Computed values

We ran r²SCAN on the (110) surface of Fe2AlSi (P4/mmm) (11.8 Å film) and found that its net moment is 0.4 μB per atom.
When GaInZnMg6 (P-62c) is calculated with SevenNet-0 (machine-learned potential), the shear modulus (Hill average) is 9.09 GPa, the Young's modulus (Hill average) is 25.34 GPa, the highest zone-centre vibration of the computed cell is 209.9 cm⁻¹, the energy of mixing from Mg6ZnGa2 and Mg6ZnIn2 in the P-62m structure is 4.609 meV/atom, the Poisson's ratio (Hill average) is 0.394 and the longitudinal speed of sound in a polycrystal is 3.875 km/s.
We ran rev-vdW-DF2 on Al2Ga4SeS5 (Cm) and found that its energy of formation is -0.8 eV per atom.
When Ga_Sn in NiAs-type CuSn (1 out of 16) is calculated with r²SCAN, the lattice constant a is 4.112 Å, the lattice constant c is 5.026 Å, the mean distance from the doped site to its 6 nearest neighbours is 2.621 Å and the change in volume per atom is -1.201 %.
We ran HSEsol on neutral V_P in RuSrP (P4/nmm) (24-atom supercell) and found that its density of states within about 0.4 eV of the Fermi level is 0.451 states/eV per atom.
When a (0 1 0)-oriented surface of CoPS (cobalt phosphosulphide) (Pmn21) (13.1-Å-thick slab) is calculated with LDA, the work function is 5.4 eV.
When Cd_Pd (13-fold site) in Al5Pd6 (C2/m) (1 out of 18) is calculated with PBEsol (remark: doubtful: a label or description may not fit the structure that was computed), the density of states within about 0.4 eV of the Fermi level is 0.387 states/eV per atom.
When neutral S_Se (site 1 of 4) in Cd6SSe4Te (Cm) (pure-element reservoirs, 36-atom supercell) is calculated with r²SCAN-L (remark: doubtful: it includes the strain energy of another functional's geometry), the defect formation energy is -0.2 eV.
When the (0001) NiIr4 surface (R-3m) (10.7-Å-thick slab) is calculated with MS-B86bl, the computed band gap is 0.0 eV.
When a neutral Al-on-Sb antisite in Ga2Al2P3Sb (P3m1) (32-atom cell) is calculated with LDA (remark: doubtful), the net spin moment of the cell is 0.000 μB.
We ran r²SCAN on Se substituting for Br in Cs2SnBr2Cl4 (I4/mmm) (1 in 8) and found that its substitution energy is 2.5 eV.
We ran rVV10 on a 2D slab of ScTaO4 (scandium orthotantalate) (P2/m) (1L nanosheet) and found that its cleavage energy is 0.3 J/m².